Computed values

| Compound | System | Functional | Remark | Result |
|---|---|---|---|---|
| H interstitial in amorphous In-Sn-O (In:Sn = 9:1) | independent structural model 3 with 153 atoms | HSE06 (relaxed in HSE06) | a learned potential made the glass; not checked against measurements; the RPA puts such levels lower in energy | charge transition level ε(+1/-1) below the CBM using the lowest-energy site of each charge state (-1 state restricted to the hydride) -1.32 eV; EC − ε(+1/-1) with each charge state at its lowest-energy site -1.06 eV |
| interstitial H in amorphous In-Hf-Zn oxide (In:Hf:Zn = 3:1:2) | 145-atom sample no. 6 | HSE06 (relaxed in HSE06) | a learned potential made the glass; not checked against measurements; the RPA puts such levels lower in energy | charge transition level ε(+1/-1) below the CBM using the lowest-energy site of each charge state (-1 state restricted to the hydride) -0.77 eV; EC − ε(+1/-1) with each charge state at its lowest-energy site -0.17 eV |
| O interstitial in amorphous Ga-Zn-O (Ga:Zn = 1:5) | at a site where it rests at charge 0 as a peroxide ion, with O bonded to Ga at 1.93 Å, Zn at 2.03 Å, Zn at 2.18 Å, and O bonded to Zn at 2.07 Å, Ga at 2.25 Å | HSE06 (relaxed in HSE06) | a learned potential made the glass; not checked against measurements, and a related check on crystals missed; one site in one model; includes a lasting rearrangement of the glass | trap depth Ec − Et (-1/-2) 1.39 eV; trap level Et − Ev (-1/-2) 1.15 eV |
| an interstitial O2 molecule in amorphous Ga-Zn oxide (Ga:Zn = 1:1) | mean over sites beside voids | r2SCAN meta-GGA | a learned potential made the glass; not checked against measurements, and a related check on crystals missed | trap depth Ec − Et (0/-2) 0.68 eV; trap depth Ec − Et (0/-1) 0.71 eV; trap depth Ec − Et (-1/-2) 0.66 eV |
| N occupying the oxygen site in amorphous 2:2:1 In-Ga-Zn oxide | averaged over 3 sites where the replaced O was coordinated by 1 In and 2 Ga | HSE06 hybrid DFT | a learned potential made the glass; not checked against measurements, and a related check on crystals missed; a single hole may be bound too weakly | trap depth Ec − Et (+1/0) 0.92 eV; trap level Et − Ev (+1/0) 1.56 eV |
| interstitial H in amorphous Sn-Zn oxide (Sn:Zn = 1:2) | 154-atom sample no. 3 | HISS | a learned potential made the glass; not checked against measurements | charge transition level ε(+1/-1) below the CBM using the lowest-energy site of each charge state (-1 state restricted to the hydride) -0.43 eV; EC − ε(+1/-1) with each charge state at its lowest-energy site 0.17 eV |
| O_i in a-In-Ga-Zn-O (In:Ga:Zn = 1:4:1) | where, in charge state 0, a peroxide bond joins an O lying 1.94 Å from Ga and 2.22 Å from In to an O lying 1.93 and 2.27 Å from two Ga atoms | r2SCAN meta-GGA | a learned potential made the glass; not checked against measurements, and a related check on crystals missed; the RPA puts such levels lower in energy; one site in one model | trap depth Ec − Et (0/-2) 1.41 eV |
| self-trapped holes (a peroxide at charge +2) in amorphous In-Ga oxide (In:Ga = 1:5) | on atoms at most a few Å from an O site at the VB maximum, starting bond distances to Ga/Ga/In = 1.85/1.90/2.23 Å | HSE06 (relaxed in HSE06) | a learned potential made the glass; not checked against measurements, and a related check on crystals missed; one site in one model | trap depth Ec − Et (+2/0) 2.30 eV; trap depth Ec − Et (+2/+1) 2.01 eV; trap depth Ec − Et (+1/0) 2.59 eV; trap level Et − Ev (+2/0) 1.02 eV; trap level Et − Ev (+2/+1) 1.32 eV; trap level Et − Ev (+1/0) 0.73 eV |
| amorphous InGaZnO4 with an O vacancy, quenched at a rate of 270 K/ps | site-averaged, N = 5, O-site neighbors: 1 In, 1 Ga, 2 Zn | HSE06 hybrid DFT | a learned potential made the glass; not checked against measurements; the RPA puts such levels lower in energy; some of its traps are shallow in r2SCAN, and may ionise in a larger cell | position of the +2/0 charge-state transition below the conduction band bottom, once each charge state has taken any downhill hop -0.12 eV |
| N on O's site in amorphous Ga-Zn oxide (Ga:Zn = 2:1) | at an O site originally bonded to Ga at 1.82 Å, Ga at 1.95 Å, Zn at 1.98 Å | HSE06 hybrid DFT | a learned potential made the glass; not checked against measurements, and a related check on crystals missed; a single hole may be bound too weakly; one site in one model | trap depth Ec − Et (+1/0) 0.96 eV; trap depth Ec − Et (0/-1) 0.78 eV; trap level Et − Ev (+1/0) 2.20 eV; trap level Et − Ev (0/-1) 2.38 eV |
| O interstitial in amorphous In-Ga-O (In:Ga = 1:2) | at a site where it relaxes in charge state 0 to a peroxide ion, with O–Ga bonds of 1.91 and 1.94 Å on one O and 1.99 and 2.03 Å on the other | HSE06 hybrid DFT | a learned potential made the glass; not checked against measurements, and a related check on crystals missed; a single hole may be bound too weakly; one site in one model; includes a lasting rearrangement of the glass | trap depth Ec − Et (0/-1) 0.69 eV |
| 2H-molybdenum(IV) sulfide | Ni in an interstitial position | HSE06 hybrid DFT | a lower state may be missing; less sure for a partly filled d or f shell; this method missed its lab check | trap depth Ec − Et (+1/0) 0.87 eV |
| H interstitial in amorphous In-W-O (In:W = 14:1) | independent structural model 6 with 156 atoms | r2SCAN meta-GGA | a learned potential made the glass; not checked against measurements; the RPA puts such levels lower in energy; the trap may ionise in a larger cell | EC − ε(+1/-1) with each charge state at its lowest-energy site -1.16 eV |
| H_i in a-In-Sn-Zn-O (In:Sn:Zn = 4:1:1) | independent structural model 5 with 150 atoms | HISS | a learned potential made the glass; not checked against measurements | charge transition level ε(+1/-1) below the CBM using the lowest-energy site of each charge state (-1 state restricted to the hydride) -0.99 eV; EC − ε(+1/-1) with each charge state at its lowest-energy site -0.67 eV |
| O_i in a-In-Ga-Zn-O (In:Ga:Zn = 2:1:3) | at a site where it rests at charge 0 as a peroxide ion, with O bonded to Zn at 2.01 Å, Ga at 2.13 Å, Zn at 2.39 Å, and O bonded to Zn at 1.98 Å, Zn at 2.09 Å, In at 2.50 Å | DD-PBE0 | a learned potential made the glass; not checked against measurements, and a related check on crystals missed; one site in one model; includes a lasting rearrangement of the glass | trap depth Ec − Et (0/-2) 0.74 eV; trap level Et − Ev (0/-2) 2.15 eV |
| amorphous In2O3 with one O atom replaced by F | O site originally coordinated by four In atoms at 2.10, 2.18, 2.21 and 2.22 Å | HSE06 hybrid DFT | a learned potential made the glass; not checked against measurements; one site in one model; one of its charges may have a lower form; in a larger cell the conduction band may take its electrons; includes a lasting rearrangement of the glass | trap depth Ec − Et (+1/-1) -1.17 eV |
| H interstitial in amorphous In-W-O (In:W = 5:1) | site average | HSE06 hybrid DFT | a learned potential made the glass; not checked against measurements; the RPA puts such levels lower in energy; single trapped electrons weren't searched, and may be lower in hybrids | trap depth Ec − Et (+1/-1) -0.36 eV; position of the +1/-1 charge-state transition below the conduction band bottom, once each charge state has taken any downhill hop -0.34 eV; (+1/-1) CTL below the CBM (hydridic H only at charge -1) -0.76 eV |
| Cl_O defect in a-In-Ga-O (In/Ga = 3/1) | O site originally coordinated by four In atoms at 2.15, 2.16, 2.17 and 2.21 Å | DD-PBE0 | a learned potential made the glass; not checked against measurements; one site in one model; one of its charges may have a lower form; includes a lasting rearrangement of the glass | trap depth Ec − Et (+1/-1) -0.85 eV |
| F on O's site in amorphous In-Ga-Zn oxide (In:Ga:Zn = 2:1:1) | at an O site originally bonded to Ga at 1.84 Å, Zn at 1.86 Å, In at 2.14 Å | HISS | a learned potential made the glass; not checked against measurements; one site in one model; one of its charges may have a lower form; includes a lasting rearrangement of the glass; in a larger cell the conduction band may take its electrons | trap depth Ec − Et (+1/-1) -0.77 eV |
| F occupying the oxygen site in amorphous 1:1:4 In-Ga-Zn oxide | oxygen position formerly bound to one gallium (1.82 Å) and two zinc atoms (1.90, 1.94 Å) | HSE06 (relaxed in HSE06) | a learned potential made the glass; not checked against measurements; one site in one model; one of its charges may have a lower form | trap depth Ec − Et (+1/-1) -0.44 eV |
| H interstitial in amorphous In-Sn-O (In:Sn = 1:1) | site average | DD-PBE0 | a learned potential made the glass; not checked against measurements | (+1/-1) CTL below the CBM (hydridic H only at charge -1) -1.20 eV |
| O interstitial in amorphous In-Ga-O (In:Ga = 2:1) | at a site where it rests at charge 0 as a peroxide ion, with O bonded to Ga at 2.14 Å, In at 2.24 Å, In at 2.44 Å, and O bonded to Ga at 2.05 Å, In at 2.23 Å, In at 2.40 Å, In at 2.63 Å | HSE06 (relaxed in HSE06) | a learned potential made the glass; not checked against measurements, and a related check on crystals missed; one site in one model; a lower form of another sort isn't counted | trap depth Ec − Et (0/-1) 1.13 eV; trap depth Ec − Et (-1/-2) 1.58 eV; trap level Et − Ev (0/-1) 1.46 eV; trap level Et − Ev (-1/-2) 1.01 eV |
| O interstitial in amorphous Ga-Zn-O (Ga:Zn = 1:2) | site hosting a peroxide anion at net defect charge 0, cation–O distances 1.89 Å (Ga) and 1.98 Å (Zn) for one atom, 1.96 and 1.98 Å (both Zn) for the other | HSE06 hybrid DFT | a learned potential made the glass; not checked against measurements, and a related check on crystals missed; the RPA puts such levels lower in energy; one site in one model; includes a lasting rearrangement of the glass | trap depth Ec − Et (0/-2) 1.52 eV |
| interstitial O in amorphous In-Ga-Zn oxide (In:Ga:Zn = 1:1:2) | at a site where it rests at charge 0 as a peroxide ion, with O bonded to Zn at 1.97 Å, In at 2.17 Å, and O bonded to Zn at 2.06 Å, Zn at 2.06 Å, Zn at 2.41 Å | HSE06 hybrid DFT | a learned potential made the glass; not checked against measurements, and a related check on crystals missed; a single hole may be bound too weakly; one site in one model | trap depth Ec − Et (0/-1) 0.30 eV; trap depth Ec − Et (-1/-2) 1.32 eV; trap level Et − Ev (0/-1) 2.26 eV; trap level Et − Ev (-1/-2) 1.25 eV |